formula & space group & functional & result \\
\hline
Li$_2$GeSe$_3$ & Imm2 & TASK & computed band gap 1.4 eV \\
InAl2Se3 & C2/m & r²SCAN+rVV10 & average volume per atom 27 Å^3/atom \\